DFT results

Calculations on an O atom (bonded to 1 In, 1 Ga and 1 Zn; 3.32 Å from the defect) at an O vacancy (charge +2; the missing O was bonded to 2 Ga and 1 Zn; nearest metals Ga at 2.1 Å, Zn at 2.2 Å, Ga at 2.6 Å, Zn at 3.0 Å and In at 3.2 Å) in a-InGaZnO4 with LAK on r2SCAN geometries (remark: such values missed their lab check; a learned potential made the glass) yield a ¹⁷O quadrupole coupling constant (C_Q) of 5.04 MHz.